First-principles data

* trigonal HfSnS4 in P3m1, No. 156, +4.5% [1-100] uniaxial strain, lateral dimensions fixed: r2SCAN+D3(BJ) lowest q = 0 optical phonon frequency ν_opt (minus sign if imaginary) 19.36 cm^-1
* orthorhombic Ag2AlF5 in Immm, No. 71: DFT (r2SCAN) lowest q = 0 optical phonon frequency ν_opt (minus sign if imaginary) 79.04 cm^-1, mean clamped-ion dielectric constant 2.637, directionally averaged long-wavelength refractive index 1.624
* rhombohedral Hg4ZnS5 in R3m, No. 160: DFT-PBEsol lowest q = 0 optical phonon frequency ν_opt (minus sign if imaginary) 20.36 cm^-1, κ_l,avg (300 K) 1.092 W/m-K, in-plane (⊥ c) lattice thermal conductivity at room temperature 1.233 W/m-K, average κ_L at room temperature (isotopically pure) 1.098 W/m-K
* tetragonal Ga2Al3N5 in I4/mmm, No. 139, pressurized to 8 GPa: DFT-PBEsol lowest q = 0 optical phonon frequency ν_opt (minus sign if imaginary) 148.0 cm^-1, κ_l,avg (300 K) 31.85 W/m-K, in-plane (⊥ c) lattice thermal conductivity at room temperature 35.03 W/m-K, average κ_L at room temperature (isotopically pure) 32.09 W/m-K